Simulation summary

| compound | symmetry | system | theory | ε<sub>trans</sub> (⊥ load, ⊥ [010]) at ε<sub>axial</sub> = +1% [%] | ε<sub>trans</sub> (⊥ load, ⊥ [010]) at ε<sub>axial</sub> = +2.5% [%] | ε<sub>trans</sub> (⊥ load, ⊥ [010]) at ε<sub>axial</sub> = +5% [%] | ε<sub>trans</sub> (⊥ load, ⊥ [010]) at ε<sub>axial</sub> = +7.5% [%] | ε<sub>trans</sub> (⊥ load, ⊥ [010]) at ε<sub>axial</sub> = +10% [%] | ε<sub>trans</sub> (⊥ load, ⊥ [010]) at ε<sub>axial</sub> = +12.5% [%] |
|---|---|---|---|---|---|---|---|---|---|
| Mo | Im-3m | ordered alloy with Sb on 1 of 16 Mo sites, neutral Mo15Sb cell of symmetry Pm-3m, in tension along [100], other stresses relaxed | r²SCAN | -0.3 | -0.7 | -1.4 | -2.1 | -2.9 | -3.7 |